## GST-124, two-dimensional (2D) nanosheet
GGA-PBEsol results
lowest optical phonon at the zone centre (negative if imaginary): 35.89 cm⁻¹

## CuPt-ordered GaAlAs2 in R3m, -4.5% uniaxial strain along [0001]
MACE-MPA-0 (machine-learned potential) results
lowest optical phonon at the zone centre (negative if imaginary): 68.87 cm⁻¹

## Fe4P in Pm-3m
PET-OMat-S (machine-learned potential) results
lowest optical phonon at the zone centre (negative if imaginary): -98.49 cm⁻¹

## Zn3S2Te in I-4m2
WC results
lowest optical phonon at the zone centre (negative if imaginary): 51.61 cm⁻¹

## PdNi7 in P2/m
MACE-MPA-0 (machine-learned potential) results
lowest optical phonon at the zone centre (negative if imaginary): 88.56 cm⁻¹

## GeSiN2O in P21, (010) in-plane biaxial strain of +0.75%
GGA-PBEsol results
lowest optical phonon at the zone centre (negative if imaginary): 156.4 cm⁻¹
mean electronic relative permittivity: 3.704
long-wavelength refractive index (mean over directions): 1.925

## Ta2VN3 in P-6
PET-OMat-S (machine-learned potential) results
lowest optical phonon at the zone centre (negative if imaginary): 151.0 cm⁻¹

## hexagonal diamond elemental tin in P63/mmc
PET-OMat-S (machine-learned potential) results
lowest optical phonon at the zone centre (negative if imaginary): 30.34 cm⁻¹

## CdO in P42/mnm
PET-OMAD-S (machine-learned potential) results
lowest optical phonon at the zone centre (negative if imaginary): 29.63 cm⁻¹

## Li2BrI in R3m
GGA-PBEsol results
lowest optical phonon at the zone centre (negative if imaginary): 33.91 cm⁻¹
mean electronic relative permittivity: 3.108

## wurtzite boron monophosphide, external pressure of 5 GPa
GFN1-xTB (tight binding) results
lowest optical phonon at the zone centre (negative if imaginary): 188.9 cm⁻¹

## La3Pb in Pm-3m
GGA-PBE results
lowest optical phonon at the zone centre (negative if imaginary): 72.26 cm⁻¹

## zinc-blende gallium(III) arsenide, (001) in-plane biaxial strain of -3%
GGA-PBEsol results
lowest optical phonon at the zone centre (negative if imaginary): 273.7 cm⁻¹

## In4GaAlN6 in P3m1
PET-MAD-S 1.6 (machine-learned potential) results
lowest optical phonon at the zone centre (negative if imaginary): 52.34 cm⁻¹

## Sc4AlN5 in R-3m
SevenNet-0+D3(BJ) (machine-learned potential) results
lowest optical phonon at the zone centre (negative if imaginary): 116.6 cm⁻¹

## Pb5CdTe6 in C2/m, uniaxially strained by +4.5% along [010], zero transverse strain
GGA-PBE results
lowest optical phonon at the zone centre (negative if imaginary): -42.10 cm⁻¹

## Sb2Se2Te, sheet
rev-vdW-DF2 results
lowest optical phonon at the zone centre (negative if imaginary): 46.63 cm⁻¹

## IrPdNi2Si4 in Pm
PET-OMat-S (machine-learned potential) results
lowest optical phonon at the zone centre (negative if imaginary): 115.0 cm⁻¹

## FePdNi6 in P4/mmm
PET-OMat-S (machine-learned potential) results
lowest optical phonon at the zone centre (negative if imaginary): 129.6 cm⁻¹

## ScTaAlAs in Pmmn
PET-OMAD-S (machine-learned potential) results
lowest optical phonon at the zone centre (negative if imaginary): -70.58 cm⁻¹

## corundum-type indium sulphide
PET-MAD-S 1.6 (machine-learned potential) results
lowest optical phonon at the zone centre (negative if imaginary): 63.43 cm⁻¹

## w-boron nitride, (10-10) in-plane biaxial strain of +1%
GFN1-xTB (tight binding) results
lowest optical phonon at the zone centre (negative if imaginary): 454.1 cm⁻¹

## InGaN2 in P3m1, +1.5% (10-10) biaxial strain, out-of-plane dimension fixed
GGA-PBE results
lowest optical phonon at the zone centre (negative if imaginary): 105.8 cm⁻¹

## Sn2CSi in P-4m2
r²SCAN results
lowest optical phonon at the zone centre (negative if imaginary): 90.43 cm⁻¹